Calculated properties

KLaO6Sn2 (P4/mmm) by GGA-PBE → mean electron mass 0.19 electron masses
Al5BN6 (P3m1) by GGA-PBEsol → mean electron mass 0.35 electron masses